an O vacancy with added N near the interface of amorphous HfO2 on amorphous In3GaZn2O8, 0.1 Å into the amorphous HfO2 from interface 1
functional: HSE06 hybrid DFT
remark: one site in one model; this method missed its lab check
+1/-1 trap level above the valence band edge of amorphous In3GaZn2O8: 1.79 eV

an O vacancy near the interface of amorphous Al2O3 on amorphous In3GaZn2O8, 0.4 Å into the amorphous Al2O3 from interface 1
functional: HISS
remark: one site in one model; one charge is only metastable; the same calculation in HSE06 missed its lab check
+1/0 trap level above the valence band edge of amorphous In3GaZn2O8: 3.44 eV